First-principles data

O5PTa (C2/c, no. 15), -3.6% biaxial strain parallel to (100), zero out-of-plane strain; DFT (PBEsol); strain energy 24.20 meV/atom; direction-averaged in-plane stress σ_ip (positive for tension) -8.228 GPa
NiPd2Pt5Si8 (Pm, no. 6), under uniaxial strain of +2.4% in the [010] direction; PET-OMat-S (machine-learned potential); strain energy 3.095 meV/atom; uniaxial tensile stress (negative in compression) 2.826 GPa
3C-Ag, under uniaxial strain of +1% in the [001] direction; EAM (force field); strain energy 0.296 meV/atom; uniaxial tensile stress (negative in compression) 0.563 GPa
Ga2PAs (P3m1), -1% biaxial strain in the (10-10) plane; DFT (PBEsol); strain energy 2.449 meV/atom; direction-averaged in-plane stress σ_ip (positive for tension) -1.734 GPa
F4ScTl (P4/mmm, no. 123), under uniaxial strain of +3% in the [001] direction; DFT (LDA); strain energy 3.194 meV/atom; uniaxial tensile stress (negative in compression) 2.405 GPa
O8SiSnZn4 (I-4, no. 82), -1.5% biaxial strain parallel to (110), zero out-of-plane strain; rigid-ion Morse (force field); strain energy 5.053 meV/atom; direction-averaged in-plane stress σ_ip (positive for tension) -4.480 GPa
Sn3GeO8 (I-42m), -1.2% biaxial strain in the (001) plane; PET-MAD-S 1.6 (machine-learned potential); strain energy 4.543 meV/atom; direction-averaged in-plane stress σ_ip (positive for tension) -5.606 GPa
Hf3N4O6Zr3 (Cm, no. 8), +3% axial strain along [010] at fixed cross-section; PET-MAD-S 1.6 (machine-learned potential); strain energy 11.04 meV/atom; uniaxial tensile stress (negative in compression) 8.136 GPa
Al2GaInO6 (Cm, no. 8), under biaxial strain of -2% in the (010) plane; DFT (r2SCAN); strain energy 9.548 meV/atom; direction-averaged in-plane stress σ_ip (positive for tension) -7.120 GPa
ordered Hg0.5Zn0.5Te (R3m, no. 160), [1-100], [0001] shear strain component = +4.5%; DFT (r2SCAN); strain energy 3.280 meV/atom; stress in shear 0.728 GPa
BaO6SrZr2 (P4/mmm, no. 123), under biaxial strain of +1% in the (001) plane; DFT (PBEsol); strain energy 3.023 meV/atom; direction-averaged in-plane stress σ_ip (positive for tension) 3.545 GPa
HfZrTiN3 (P3m1), -1% uniaxial strain along [0001]; PET-MAD-S 1.6 (machine-learned potential); strain energy 0.962 meV/atom; uniaxial tensile stress (negative in compression) -2.784 GPa
NbO8Ru3 (Cmmm, no. 65), under biaxial strain of -2% in the (100) plane; SevenNet-l3i5 (machine-learned potential); strain energy 15.68 meV/atom; direction-averaged in-plane stress σ_ip (positive for tension) -11.88 GPa
AsGaIn7Sb7 (R3m, no. 160), under uniaxial strain of -1.2% in the [0001] direction; DFT (PBE); strain energy 1.013 meV/atom; uniaxial tensile stress (negative in compression) -0.740 GPa
H2CdO2 (Cm), -1% uniaxial strain along [100]; DFT (PBEsol); strain energy 0.137 meV/atom; uniaxial tensile stress (negative in compression) -0.395 GPa
CaO6Ru2Sr (I-42m, no. 121), under biaxial strain of -0.8% in the (001) plane; MACE-MPA-0 (machine-learned potential); strain energy 0.809 meV/atom; direction-averaged in-plane stress σ_ip (positive for tension) -1.313 GPa
CdPbSeTe (R3m, no. 160), under uniaxial strain of +3% in the [11-20] direction; DFT (LDA); strain energy 4.404 meV/atom; uniaxial tensile stress (negative in compression) 1.722 GPa
brucite H2MgO2 (P-3m1, no. 164), [0001], [1-100] shear strain component = +6.75%; PBE+D3(BJ); strain energy 3.108 meV/atom; stress in shear 1.792 GPa
Al8Cu3Ir (C222, no. 21), under biaxial strain of -1.5% in the (010) plane; DFT (r2SCAN) (remark: doubtful); strain energy 5.014 meV/atom
Cl6Mg2Zn (C2/m, no. 12), under biaxial strain of -2% in the (001) plane; PBE+D3(BJ); strain energy 5.567 meV/atom; direction-averaged in-plane stress σ_ip (positive for tension) -1.960 GPa
α-PbF2 (Pnma), +0.5% biaxial strain in the (010) plane; SevenNet-0 (machine-learned potential); strain energy 0.163 meV/atom; direction-averaged in-plane stress σ_ip (positive for tension) 0.303 GPa
4H-ZnS (P63mc), -0.8% biaxial strain in the (0001) plane; PET-OMat-S+D3(BJ) (machine-learned potential); strain energy 1.198 meV/atom; direction-averaged in-plane stress σ_ip (positive for tension) -1.260 GPa
AuBi8Pd (C222, no. 21), under uniaxial strain of -1.5% in the [010] direction; PET-OMat-S (machine-learned potential); strain energy 1.057 meV/atom; uniaxial tensile stress (negative in compression) -0.852 GPa
Cd5O6Zn (P-3m1, no. 164), under biaxial strain of +3% in the (0001) plane; CHGNet 0.3.0 (machine-learned potential); strain energy 11.22 meV/atom; direction-averaged in-plane stress σ_ip (positive for tension) 4.467 GPa